Simulation summary

## As_2O≡Ga• centre near the interface of Al2O3 on cation-terminated In0.5Ga0.5As(001), 0.5 Å into the In0.5Ga0.5As from interface 1, the upper cation-terminated (001) face of In0.5Ga0.5As against Al2O3, total charge 0, reaction: Ga-H + HF → Ga-F + H2
HISS results
remark: one path at one site in one model; not checked against measurements
initial-state energy relative to the isolated neutral passivated site and gas-phase HF: -0.21 eV
E(TS) w.r.t. isolated passivated site (q = 0) + gas-phase HF: 0.26 eV
relative energy of the final state (zero = neutral passivated site alone + HF gas): -0.72 eV
ΔE of reaction, isolated reactants to isolated products: -0.77 eV